HSE06 predicts that the (101̄1) surface of ScVO₃ [No. 148] (d_slab = 8.5 Å) has a valence band maximum below the vacuum level of 4.48 eV.
PBEsol gives the (010) surface of Mg5CdS6 [C2/m] (5.5 Å film) a valence band maximum below the vacuum level of 4.39 eV.
HSEsol gives the (001) surface of SrMgSn [Pnma] (17.5 Å film) a valence band maximum below the vacuum level of 2.43 eV.
HSE06 predicts that a thin film exposing the (110) face of BeSnSb₂ (around 11 Å in thickness, indices relative to the ordered structure's axes, outermost Sb exchanged for As) has a valence band maximum below the vacuum level of 5.01 eV.
PBEsol predicts that a freestanding sheet of AsP [No. 12] (2L) has a valence band maximum below the vacuum level of 5.22 eV.
rev-vdW-DF2 predicts that the (100) surface of BaCuBSe3 [C2/m] (15.4 Å film) (remark: doubtful: the cells may differ in a second way, such as a distortion that only some of them made, so their differences needn't come from the stated change) has a valence band maximum below the vacuum level of 3.87 eV.
HSE06 gives the (112̄0) surface of PbSn₂Se₂Te [No. 156] (d_slab = 8.6 Å) a valence band maximum below the vacuum level of 4.87 eV.
PBEsol gives the (100) surface of Sr2CuOsO6 [I4/m] (5.3 Å film) a valence band maximum below the vacuum level of 4.31 eV.